Computed values

## Tl3Cu3Ta2S8 [P1], sulfur-site selenium (Se_S) (site 1 of 4), 1 in 16
SevenNet-0 (machine-learned potential) results
substitutional energy: 0.2 eV

## MgHfAgZn [F-43m]
DFT-LDA results
remark: doubtful
density of states within about 0.4 eV of the Fermi energy: 0.385 states/eV per atom

## Co8N [Fm-3m]
DFT (PBEsol) results
density of states within about 0.2 eV of the Fermi energy: 1.116 states/eV per atom
spin polarisation of the electronic states near the Fermi level: -54.15 %
G_Hill: 114.4 GPa
polycrystalline Young's modulus (Hill): 297.6 GPa
single-crystal elastic constant C11: 369.4 GPa
single-crystal elastic constant C12: 189.0 GPa

## Sc4CoSb(010) surface [C2/c], 12.2 Å film
DFT (PBEsol) results
work function Φ: 3.5 eV

## HfIrPtNi [Pmmm], platinum-site gallium (Ga_Pt), 1 in 8
optPBE-vdW results
remark: doubtful: it includes the strain energy of another functional's geometry
substitutional energy: 0.3 eV

## HfTiVSe6, neutral selenium-site vacancy (v_Se) (next to 2 Hf and 1 Ti) in a sheet, 27-atom cell, from the pure elements
HSE06 hybrid DFT results
remark: doubtful: it includes the strain energy of another functional's geometry
E_f: 1.1 eV

## SrNiCuSi(11-20) surface [R3m], 8.1 Å film
optPBE-vdW results
work function Φ: 3.5 eV

## HgIn4P4S(11-20) surface [R3m], 6.2 Å film
DFT-LDA results
remark: doubtful: it includes the strain energy of another functional's geometry
specific surface energy: 0.8 J m⁻²